Within PBE, C1 Hf1 N2 Ti2 (#164) is found to have a ρ0λ along c of 16.11 10⁻¹⁶ Ω m².
Ga2 Li3 (#166) was studied in PBE, where its ρ0λ along c equals 18.66 10⁻¹⁶ Ω m².
Within PBE, Co2 Ge2 La1 (#139) is found to have a ρ0λ along c of 9.257 10⁻¹⁶ Ω m².
lutetium nickel borocarbide (#139) was studied in PBE, where its ρ0λ along c equals 9.798 10⁻¹⁶ Ω m².
SrRh2P2 (I4/mmm) was studied in PBE, where its ρ0λ along c equals 16.43 10⁻¹⁶ Ω m².
Within PBEsol, As2 Cu2 Sr1 (#139) is found to have a ρ0λ along c of 16.20 10⁻¹⁶ Ω m².
Al1 Cu2 Se2 (#139) (in the unit cell of Cu2TlSe2) was studied in PBEsol, where its ρ0λ along c equals 24.90 10⁻¹⁶ Ω m².
Within LDA, bismuth (#194) (remark: doubtful) is found to have a ρ0λ along c of 7.957 10⁻¹⁶ Ω m².